Simulation summary

compound & symmetry & case & functional & remark & dissolution energy of Ag with bulk Ag and N₂ as reference states [eV] \\
\hline
TiN & Fm3̄m, #225 & Ag-for-N substitution & PBEsol on r2SCAN geometries & not checked against measurements & 8.61 \\